crystal & system & theory & CQ(⁶⁹Ga) [MHz] & spin density integrated over the atom's Voronoi cell [electrons] \\
\hline
GaN (gallium nitride) & complex formed by substitutional Fe on the Ga site and substitutional Cd on the Ga site, charge 0, spin 2, about C1 symmetry, nucleus: Ga with 4 N at 1.93 to 1.99 Å, 3.17 Å from the atom with the most spin & r2SCAN on HSE06 geometries & 13.2 & 0.006 \\